crystal	symmetry	theory	lowest ω_opt(Γ) (< 0 if imaginary) [cm-1]
InZr₂	C2/m	PBEsol	67.04
PtLaGe₃	P2/m	PET-MAD-S 1.6 (machine-learned potential)	-44.56
Sc2InAlN4	P4mm	PET-OMat-S (machine-learned potential)	-180.7
Zn₅Au₂Co	I4/mmm	PET-OMat-S (machine-learned potential)	53.34
Ga₂PdPtLa	P4/nmm	PET-OMat-S (machine-learned potential)	50.71
Mo₅Ta₄	I4/mmm	PBEsol	114.7
Pd₂Eu₅	C2/c	PET-OMat-S (machine-learned potential)	33.90
BiSnAuPd	P3m1	PET-MAD-S 1.6 (machine-learned potential)	53.11
Cu₅Co₃	R-3m	MEAM (force field)	45.34
In₈Mg	I4/mmm	HSE06	30.33
D022 MoNi3	I4/mmm	EAM (force field)	139.5
MoW₂Nb₃	P4mm	PBEsol	82.86
CuPdBaSb₂	P4/nmm	PBEsol	23.24
InY₂La	I-4m2	PBEsol	66.85
PdCa₂	P-62m	PET-OMat-S (machine-learned potential)	48.90
BaMgO2	Pnma	PBEsol	18.16
Ta4Ir5Zn	P4/mmm	PET-OMat-S (machine-learned potential)	41.36
Ga₂Zn₂Sc	I4/mmm	MACE-MPA-0 (machine-learned potential)	64.35
HgCd₂SeTe₂	Cm	PBEsol	26.82
Ta4FeRh	P4/mcc	SevenNet-0 (machine-learned potential)	65.92
IrRh2Zn	I-4m2	PBEsol	161.2
Ba5Ga2Bi5	C2/m	PBEsol	33.57
InCuAg₃	Pnma	PET-OMAD-S (machine-learned potential)	29.20
CoHf₂N₂	I4/mmm	PBEsol	128.0
Sc6Sb5Se	C2/m	PET-OMAD-S (machine-learned potential)	60.75
Sc₃Sb₂S	P-3m1	SevenNet-l3i5 (machine-learned potential)	80.36
Cu₅NiPt₄	C2/m	PBEsol	67.36
Al₃AuY₄	P4/mmm	PET-MAD-S 1.6 (machine-learned potential)	55.69
BiMg₂N	R-3m	PBEsol	44.94
Ni₃MnMg₂	P6₃/mmc	r2SCAN	107.2
Ga₃PdIr₂	P4/mmm	PET-OMat-S (machine-learned potential)	46.64
PdLaGe₂Si	I4mm	rev-vdW-DF2	89.66